We ran MS-PBEl on trigonal vanadium(IV) selenide in P-3m1 (opposite spins on successive (10-11) layers) (remark: doubtful) and found that its net magnetic moment μ is 0.00 μ_B/atom.
We ran DFT (PBEsol) on orthorhombic FePtNi in Amm2 and found that its net magnetic moment μ is 1.28 μ_B/atom.